DFT results

Q: What does LAK on r2SCAN+rVV10 geometries give for 2H-phase WSe₂ (P63/mmc) with 2.08% Ge-for-Se substitution (dopant concentration 6.7×10²⁰ cm⁻³) (non-SOC calculation, bulk layered phase, ordered array of charge-neutral dopants, undoped lattice constants from r2SCAN+rVV10) (remark: not checked against measurements)?
A: The energy shift of the bottom of the conduction band on doping, with the cores of the host atoms lined up is 0.017 eV, the conduction-band-edge spectral weight after doping is 97 % and the atom-projected weight of Ge at the conduction band edge EC is 0.2 %.

Task: estimate the r2SCAN+rVV10//rev-vdW-DF2 result for Ni(EtCp) adsorbed on Al-terminated Ni2Al3(10-11) (remark: the same calculation in rev-vdW-DF2 missed its lab check).
Answer: formation energy (reference species: Ni(s), CH₄(g), H₂(g)) 5.25 eV